Simulation summary

## monoclinic VSnSSe3 in Pm, on the lattice of VPtSSe3
PBE+D3(BJ) results
mean density of states in a window of roughly ±0.2 eV centred on E_F: 0.550 states/eV per atom
spin polarisation of the electronic states near the Fermi level: 57.88 %
highest spin magnetic moment among all atomic sites: 1.087 Bohr magnetons

## trigonal TaSi3C2Ge2 in P3m1, at 6 GPa
rev-vdW-DF2 results
mean density of states in a window of roughly ±0.2 eV centred on E_F: 0.441 states/eV per atom

## tetragonal NiCu2Zn in P4/mmm
optB86b-vdW results
mean density of states in a window of roughly ±0.2 eV centred on E_F: 0.287 states/eV per atom
Fermi velocity averaged over the Fermi surface: 6.251 10⁵ m/s

## hexagonal AlPN2 in P-6m2
DFT (r2SCAN) results
mean density of states in a window of roughly ±0.2 eV centred on E_F: 0.360 states/eV per atom

## tetragonal CuSn4 in I4/mmm, on the lattice of CuIn4
PW91 results
mean density of states in a window of roughly ±0.2 eV centred on E_F: 0.518 states/eV per atom

## trigonal MoHfP2 in P-3m1, +1.2% uniaxial strain along [11-20]
DFT (LDA) results
mean density of states in a window of roughly ±0.2 eV centred on E_F: 0.428 states/eV per atom

## trigonal Hg3Se2Te in P-3m1
DFT (r2SCAN) results
remark: doubtful
mean density of states in a window of roughly ±0.2 eV centred on E_F: 0.449 states/eV per atom

## cubic AgCuPtSn in F-43m
DFT-PBE results
mean density of states in a window of roughly ±0.2 eV centred on E_F: 0.352 states/eV per atom
Fermi velocity averaged over the Fermi surface: 9.440 10⁵ m/s

## rhombohedral LaPdCu4 in R3m, at 6 GPa
DFT-PBEsol results
mean density of states in a window of roughly ±0.2 eV centred on E_F: 0.488 states/eV per atom

## LiAuB2C2 in P-3m1
revPBE results
mean density of states in a window of roughly ±0.2 eV centred on E_F: 0.269 states/eV per atom

## rhombohedral ordered Ta0.5Nb0.5C in R-3m, +1.5% uniaxial strain along [0001]
DFT-PBEsol results
mean density of states in a window of roughly ±0.2 eV centred on E_F: 0.338 states/eV per atom
Fermi velocity averaged over the Fermi surface: 7.518 10⁵ m/s
strain-induced change in total energy: 3.408 meV per atom
uniaxial stress (+ tensile, − compressive): 6.739 GPa

## hexagonal MnCoP in P-62m, +2.4% biaxial strain in the (0001) plane, other dimensions held
DFT-PBE results
mean density of states in a window of roughly ±0.2 eV centred on E_F: 0.529 states/eV per atom
spin polarisation of the electronic states near the Fermi level: -61.12 %
highest spin magnetic moment among all atomic sites: 2.831 Bohr magnetons
strain-induced change in total energy: 18.08 meV per atom
mean biaxial stress (tension positive): 9.983 GPa

## monoclinic ordered Ga2S1.5Te1.5 in C2/m, on the lattice of Sb4S3Te3
r2SCAN+rVV10 results
mean density of states in a window of roughly ±0.2 eV centred on E_F: 0.325 states/eV per atom

## ErTiC4 in Pmmm
DFT (r2SCAN) results
mean density of states in a window of roughly ±0.2 eV centred on E_F: 0.496 states/eV per atom
spin polarisation of the electronic states near the Fermi level: -45.03 %
highest spin magnetic moment among all atomic sites: 2.667 Bohr magnetons

## tetragonal CoPd2Si6 in I4/mmm
DFT (LDA) results
mean density of states in a window of roughly ±0.2 eV centred on E_F: 0.224 states/eV per atom

## orthorhombic Sn2CGe in Pmm2, at 3 GPa
DFT (r2SCAN) results
mean density of states in a window of roughly ±0.2 eV centred on E_F: 0.255 states/eV per atom
Fermi velocity averaged over the Fermi surface: 8.481 10⁵ m/s

## SbTaP2Cl2 in P-6m2, on the lattice of SbTaAs2Cl2
rev-vdW-DF2 results
mean density of states in a window of roughly ±0.2 eV centred on E_F: 0.508 states/eV per atom

## monoclinic Co2PtAl4 in Cm
DFT (LDA) results
mean density of states in a window of roughly ±0.2 eV centred on E_F: 0.647 states/eV per atom
spin polarisation of the electronic states near the Fermi level: -21.56 %
highest spin magnetic moment among all atomic sites: 0.336 Bohr magnetons

## Fe3Pt2Ni in P4/mmm
WC results
remark: not the ground state
mean density of states in a window of roughly ±0.2 eV centred on E_F: 1.004 states/eV per atom
spin polarisation of the electronic states near the Fermi level: -67.18 %
highest spin magnetic moment among all atomic sites: 2.895 Bohr magnetons

## monoclinic Ti3PtSi4 in Pm, +0.75% biaxial strain in the (010) plane
DFT-PBE results
mean density of states in a window of roughly ±0.2 eV centred on E_F: 0.643 states/eV per atom
strain-induced change in total energy: 0.999 meV per atom
mean biaxial stress (tension positive): 1.561 GPa

## trigonal Nb2C in P-3m1, +0.75% uniaxial strain along [11-20]
DFT-PBE results
mean density of states in a window of roughly ±0.2 eV centred on E_F: 0.444 states/eV per atom
strain-induced change in total energy: 0.042 meV per atom
uniaxial stress (+ tensile, − compressive): 0.934 GPa

## hexagonal SrPtSb in P-6m2, -0.75% biaxial strain in the (0001) plane
WC results
mean density of states in a window of roughly ±0.2 eV centred on E_F: 0.481 states/eV per atom
Fermi velocity averaged over the Fermi surface: 6.247 10⁵ m/s

## WC in P63mc
optB88-vdW results
mean density of states in a window of roughly ±0.2 eV centred on E_F: 0.448 states/eV per atom

## orthorhombic InCoAu2Sn2 in Immm
DFT-PBEsol results
mean density of states in a window of roughly ±0.2 eV centred on E_F: 0.672 states/eV per atom
spin polarisation of the electronic states near the Fermi level: -41.85 %
highest spin magnetic moment among all atomic sites: 0.977 Bohr magnetons